{"formula": "tin monosulfide", "sg": "Cmcm, orthorhombic", "xc": "HSE", "calculated single-layer band gap [eV]": 2.51}
{"formula": "La2Ag3Ga (010)", "sg": "Pmm2, orthorhombic", "case": "LaAgGa-terminated, with LaAg2 beneath", "xc": "r²SCAN", "workfunction [eV]": 3.50}
{"formula": "Mg2BrCl3", "sg": "R-3m", "case": "Sc on Mg's site, site 9e at 0.5 0 0", "xc": "r2SCAN+rVV10 with HSE06 band edges", "number of unpaired electrons in the +1 charge state": 0.00, "number of unpaired electrons in the 0 charge state": 1}
{"formula": "Ta3Mo3N4", "sg": "P4mm", "case": "(101) surface, ending in TaMo over 2 N and, on the other side, ending in 2 Ta over 2 N", "xc": "r²SCAN", "average surface energy [J/m²]": 3.24, "average isotropic surface stress (positive = tensile) [N/m]": 2.4}
{"formula": "LiCuVO4", "sg": "Imma", "case": "(121) surface, ending in O over half a plane of Li and 3 O", "xc": "r²SCAN", "γ_surf [J/m²]": 0.85}
{"formula": "monazite-type bismuth phosphate", "sg": "P2_1/c, monoclinic", "case": "Vac_O defect, at (0.41, 0.2, 0.12), Wyckoff 4e, for the growth condition that minimizes the defect's E_f", "xc": "r2SCAN with HSE06 band edges", "remark": "further charges may be stable", "formation energy (EF = Eg/2) [eV]": 0.43}
{"formula": "La2Ir3Ge5 (110)", "sg": "Ibam, orthorhombic", "case": "Ge-terminated, with 2 Ir beneath", "xc": "r²SCAN", "workfunction [eV]": 4.52}
{"formula": "Ca2LaCu6 (0001)", "sg": "P6/mmm, hexagonal", "case": "terminated by half a layer of Ca2La, with 6 Cu beneath", "xc": "r²SCAN", "γ_surf [J/m²]": 1.10}